Simulation summary

Task: estimate the HSE06 with spin–orbit coupling result for CaPtP (space group #26).
Answer: undoped Seebeck coefficient with scattering by density of states (300 K) 59 μV/K, undoped Seebeck coefficient with scattering by density of states (600 K) 46 μV/K and undoped Seebeck coefficient with scattering by density of states (900 K) 29 μV/K

Q: What does r²SCAN give for YSc3S6 (space group #11) (at 300 kelvin)?
A: The frequency below which heat is carried in 100 nm grains (50%) is 88 cm-1 and the frequency below which heat is carried in 100 nm grains (90%) is 223 cm-1.